DFT results

rhombohedral ordered In0.2Ga0.8P(11-20) slab (R3m, #160), 7.8 Å thin film by HSE06 -> calculated minimum direct band gap 2.373 eV
tetragonal Ga2AsBi(110) slab (I-42d, #122), 10.6 Å thin film by HSE12s+SOC -> calculated minimum direct band gap 0.778 eV
monoclinic Cs2TeO2F4(010) slab (C2/m, #12), 12.5 Å thin film by HSE06 -> calculated minimum direct band gap 5.102 eV
monoclinic Cu2CdGeSSe3(010) slab (Cm, #8), 16.0 Å thin film by BEEF-vdW -> calculated minimum direct band gap 0.553 eV
rutile TiO2 (P42/mnm) by PBEsol -> calculated minimum direct band gap 1.831 eV; vs observed: smallest direct gap = 3.2 eV (rutile)
Rb2MgHF3, (100) thin film, t_film ≈ 10 Å, surface ∥ parent {100}_tet, Tl replacing the outermost Rb by SOGGA -> calculated minimum direct band gap 2.573 eV
monoclinic Pb3Se2Te(110) slab (P2/m, #10), 11.4 Å thin film by mBEEF -> calculated minimum direct band gap 0.737 eV
orthorhombic thallium fluoride (TlF) (Pbcm, #57) by rev-vdW-DF2 -> calculated minimum direct band gap 2.948 eV